LDA on r2SCAN geometries run on zinc in P63/mmc, γ-line for a rigid shift of 1/3[2-1-10] on the (0001) plane (remark: not checked against measurements) finished: unstable stacking fault energy γ_usf with in-plane relaxation also allowed = 160 mJ/m²
r2SCAN ΔSCF on r2SCAN+rVV10 geometries run on amorphous SiO2 with 4.1 OH per nm², N atom (in C8H26N4Zr; bonded to H, 2 C and Zr; donating an H bond to O; one of 2 alike) of reacted Zr(NMe2)4 (turned into C8H26N4Zr (with H2 from the slab, on O)), coverage 0.69 per nm² (remark: not checked against measurements; one small patch, and a learned potential made the glass; the surface is metastable, as it has a lower form; other products may be lower) finished: N 1s core-electron binding energy shift (ΔCEBE) from N attached to 2 C and one Zr in gaseous Zr(N(CH3)2)4 = 2.52 eV, N 1s core-level shift excluding final-state screening (vs. N coordinated to 2 C and one Zr in Zr(NMe2)4 gas) = 2.57 eV, final-state (screening) part of the N 1s shift (relative to N bonded to 2 C and Zr in gaseous Zr(NMe2)4) = -0.05 eV
optB88-vdW//rev-vdW-DF2 run on reaction Ru(Me-amd)2(CO)2* → Ru(CH3NC(CH3)NCH2)(Me-amd)(CO)2* + H* on Ru(0001) precovered with 10.1 H per nm², 1.59 nm² cell, Me-amd: N,N'-dimethylacetamidinate (remark: the same calculation in rev-vdW-DF2 missed its lab check on clean surfaces' barriers; the search may have missed a lower arrangement of the layer) finished: intrinsic activation energy of the surface step, from the adsorbed reactant = 0.89 eV
optB88-vdW//rev-vdW-DF2 run on loss of one H atom from adsorbed AlH(CH3)Br to the surface, forming Al(CH3)Br* and H*, on Al-terminated Al3Ti(110) (remark: this method puts whole depositions too far uphill) finished: reaction energy at infinite separation of the adsorbed species = 0.04 eV
optB86b-vdW on r2SCAN geometries run on diniobium nitride in P-31m, neutral Vac_Nb defect, rich limits set by the pure elements or spontaneous vacancies, ignoring other compounds (remark: not checked against measurements) finished: E_f (Nb-rich) = 3.10 eV, E_f (N-rich) = 1.52 eV
DFT (PBEsol) run on rutile TiO2 supercell (8 formula units) with 4 Ga and 4 Ta substituting for Ti atoms, lowest arrangement found, stress-free, space group P-421m, the ideal rutile cell's axes a ≤ b, single domain at 0 K and fixed strain (remark: the same calculation in r2SCAN+rVV10 missed its lab check; undoped rutile TiO2 comes out much too soft) finished: large-signal permittivity along b over ±1 MV/cm = 36.2, field-induced polarization along b at 1 MV/cm = 3.12 μC/cm2, energy storage density at 1 MV/cm along b = 1.55 J/cm³
r2SCAN+rVV10//rev-vdW-DF2 run on reaction Mo(N(CH3)2)4* → Mo(N(CH3)2)3* + N(CH3)2* on Si-terminated tetragonal MoSi2(112) precovered with 15.7 Si per nm², 1.65 nm² cell (remark: the same calculation in rev-vdW-DF2 missed its lab check on clean surfaces' barriers; the barrier may be too high, as the path starts above the reactants' lowest state; the search may have missed a lower arrangement of the layer; the layer is metastable; the clean surface's value is doubtful; the clean surface's cell may differ in width; it binds differently on the clean surface) finished: ETS(covered) − ETS(clean), both relative to the gas phase = -1.02 eV
harmonic transition-state theory on optB88-vdW//rev-vdW-DF2 run on Ta(CH3)2* + H* → Ta(CH3)* + CH4* on the N-terminated ε-TaN(10-11) surface (remark: the same calculation in rev-vdW-DF2 missed its lab check on barriers; the saddle is only one stage's, and another may be higher; DFT didn't follow the whole path) finished: common logarithm of the rate constant of the forward reaction in s⁻¹ per site, at 200 °C and unit coverages = -6.0, common logarithm of the rate constant of the forward reaction in s⁻¹ per site, at 300 °C and unit coverages = -2.5, common logarithm of the rate constant of the forward reaction in s⁻¹ per site, at 400 °C and unit coverages = -0.1, log₁₀(k_−1/s⁻¹), reverse step, per site with θ = 1 for each reacting adsorbate, T = 300 °C = 4.4
ωB97X-D3(BJ) run on gaseous MoCpBr2⁻, triplet, anion of: dibromo(cyclopentadienyl)molybdenum finished: ZPE = 2.310 eV
r2SCAN with HSE06 band edges run on rutile TiO2 in P42/mnm, interstitial W, in the growth that favours it most, with chemical potentials relative to the elements of 0 eV for W (remark: a lower state may be missing; not checked against measurements) finished: formation energy at the VBM for charge state +5 = -11.79 eV, formation energy at the VBM for charge state +3 = -6.11 eV, formation energy at the VBM for charge state +1 = -0.66 eV, formation energy at the VBM for charge state 0 = 2.27 eV
LAK on r2SCAN geometries run on amorphous In-Ga-O with In:Ga = 1:5, H atom (neighbours Ga at 2.13 Å (which has 4 O), Ga at 2.17 Å (4 O); nearest O at 1.93 and 2.25 Å) with the most spin in its sphere at interstitial H (charge 0; as H on metal; nearest metals Ga at 2.1 Å, Ga at 2.2 Å, Ga at 2.9 Å, Ga at 2.9 Å and In at 3.1 Å) (remark: a learned potential made the glass; the structure isn't a minimum in HSE06; this form is never the stable one in HSE06) finished: s-channel spin population in the atom's projector augmented-wave sphere = 0.290 electrons
HSE06 on r2SCAN geometries run on amorphous InGaZnO4, O atom (bonded to 2 Ga and 1 Zn; 3.92 Å from the defect) at interstitial H (charge -1; as a hydroxyl; nearest metals Zn at 2.4 Å, Ga at 2.5 Å, Ga at 2.7 Å, Zn at 2.9 Å and Zn at 2.9 Å) (remark: such values missed their lab check; a learned potential made the glass; it may ionize in a larger cell; metals trap two of the electrons, and in HSE06 such forms are almost never as stable as charge +1) finished: ¹⁷O quadrupole coupling C_Q (eQV_zz/h) = 4.66 MHz
transition-state theory on optB88-vdW//r2SCAN+rVV10 run on clean, unfunctionalized surface of amorphous Al2O3, reaction MoOCl4 → MoOCl3* + Cl*, 1.11 nm² cell, gas at 10 Pa (remark: r2SCAN+rVV10 missed its lab check on sticking probabilities; one patch of a glass that a learned potential made) finished: log10(k_rev/s⁻¹) at 250 °C = -2.4, log10 γ (γ = reaction probability per collision) at 250 °C = 0.0
harmonic transition-state theory on RPBE//rev-vdW-DF2 run on Ir(acac)2* + H* → Ir(acac)* + Hacac* on Ir(211), Hacac: acetylacetone (enol), acac: acetylacetonate (remark: the path may rise further; a lower path, on which other bonds change too, may exist; the barrier may be far too high, as the path may not begin at the reactant's lowest pose; only an estimate, as no saddle converged) finished: common logarithm of the rate constant of the forward reaction in s⁻¹ per site, at 200 °C and unit coverages = -13.6, common logarithm of the rate constant of the forward reaction in s⁻¹ per site, at 300 °C and unit coverages = -9.1, common logarithm of the rate constant of the forward reaction in s⁻¹ per site, at 400 °C and unit coverages = -5.9, log₁₀(k_−1/s⁻¹), reverse step, per site with θ = 1 for each reacting adsorbate, T = 300 °C = -9.0
PBE0-D3(BJ)/SMD//B3LYP-D4 with no outer waters and a literature proton hydration energy run on aqueous half-reaction [SnF(H2O)5]³⁺ + 2 e⁻ ⇌ [SnF(H2O)3]⁺ + 2 H2O (remark: the same calculation in ωB97M-V/SMD missed its lab check; the method's mean absolute error on like measurements is 0.38 V) finished: standard redox potential (vs. SHE) = 1.11 V
r2SCAN+rVV10 run on one W atom on free-standing monolayer 1T-HfS2 with two S vacancies, one in each face and as close as they can be, where it lands (remark: this method missed its lab check) finished: out-of-plane distance from the center plane of the sheet = 1.61 Å